When tin-doped HfO2 in the polar Pca2_1 phase, Sn on 3.12% of cation sites (fully relaxed, one Hf31SnO64 special quasirandom structure (SQS), single-domain, x_1 along the long axis and x_3 along P, with P referenced to fluorite) is calculated with HSE06 (remark: not checked against measurements), the elastic stiffness C44 is 99 GPa, the elastic stiffness C55 is 87 GPa and the elastic stiffness C66 is 134 GPa.
When monoclinic (P21/c) ZrO2 with Ge on 6.25% of the cation sites (clamped to the polar phase's (111) plane at 0% biaxial strain, in its own lowest orientation, one quasi-random Zr30Ge2O64 cell) is calculated with PBEsol (remark: not checked against measurements; the monoclinic phase is strongly distorted), the energy relative to the polar orthorhombic Pca2_1 film is 12.7 meV per formula unit.
We ran rev-vdW-DF2//r²SCAN+rVV10 on the removal of one surface atom as CuH(g) on clean Cu(110) surface after uptake of 8.4 H atoms/nm² (lateral cell area of 0.72 nm²) (remark: not checked against measurements; an upper bound) and found that its energy required for removal at the least strongly held site found, any ligands being taken from the surface is 3.32 eV.
When gaseous NbOF (name: fluorooxoniobium) is calculated with PBE0-D3(BJ)//ωB97X-D3(BJ) (remark: not checked against measurements), the vertical ionization energy is 8.14 eV, the IE_ad is 8.04 eV and the electron affinity (vertical) is 1.15 eV.
When the reaction O-H* + TaCl5 → O-TaCl4* + HCl (first ligand exchange) on SiO2(101) surface (α-cristobalite) bearing 4.9 OH/nm² as single silanols (1.63 nm² slab cell) is calculated with HSE06-D3(BJ)//r²SCAN+rVV10 (remark: r2SCAN+rVV10 missed its lab check on barriers), the activation energy from the adsorbed state is 0.46 eV, the transition state energy with respect to the isolated reactants is -0.75 eV, the E_b,rev from an intermediate state is 0.53 eV and the energetic span of the reaction path, desorption included (largest rise from any state to a later one) is 0.56 eV.
When an isolated neutral As–Bi atom pair (bismuth projectile, arsenic target at rest, energies in the laboratory system, classical scattering by the repulsive branch of the lowest state identified) is calculated with scalar-relativistic r²SCAN (remark: not checked against measurements), the cross-section for nuclear stopping at an energy of 379 eV is 757 eV Å², the cross-section for nuclear stopping at an energy of 1137 eV is 1470 eV Å², the cross-section for nuclear stopping at an energy of 3789 eV is 2800 eV Å² and the cross-section for nuclear stopping at an energy of 11368 eV is 4590 eV Å².
We ran B3LYP-D4/C-PCM on transition state 2 of the aqueous Si(OH)2F-NHSiH3 + HF reaction (Si-N cleavage, silicon nitride cluster model) (3 further explicit waters, etchant at 1 mol/L, associative path; at this point: H transfer) and found that its d(Si–N) for the bond to the leaving group is 1.801 Å and its magnitude of the imaginary vibrational frequency is 791 1/cm.
When vacancy-mediated platinum diffusion in tetragonal molybdenum disilicide in I4/mmm (Si sublattice, paired with V_Si, rich limits at the elemental references or the onset of spontaneous vacancy formation, other compounds not considered) is calculated with RPBE on r²SCAN geometries (remark: the same calculation in r2SCAN missed its lab check; may not be converged with the cell's size; an upper bound; diffusion in real samples may be far faster), the E_a for diffusion, equilibrium c_v, Mo-rich is 2.04 eV and the E_a for diffusion, equilibrium c_v, Si-rich is 2.73 eV.